r2SCAN+U run on Al1 Cr2 Ga1 O6 [R3] finished: electron effective mass m_n* (density of states) = 3.7 mₑ, effective density of states at the conduction band edge at room temperature = 1.8e+20 per cm³, energy offset of the next same-spin conduction band = 0.33 eV, ΔE from CBM to opposite-spin CBM = 0.77 eV, hole effective mass = 3.8 mₑ, hole density-of-states effective mass = 7.3 mₑ